DFT results

- amorphous indium zinc oxide with an atomic In:Zn ratio of 5:1, O atom (neighbours Zn at 1.97 Å (which has 4 O), In at 2.12 Å (6 O), In at 2.20 Å (4 O), In at 2.39 Å (6 O); 3.05 Å from the defect) at an O vacancy (charge +1; the missing O was bonded to 2 In and 1 Zn; nearest metals In at 1.6 Å, Zn at 2.1 Å, In at 2.5 Å, In at 2.6 Å and Zn at 2.7 Å): LAK on r2SCAN geometries (remark: a learned potential made the glass; it may ionize in a larger cell; this form is never the stable one in HSE06) net s spin on the atom (in its PAW sphere) 0.007 electrons, net p spin on the atom (in its PAW sphere) 0.069 electrons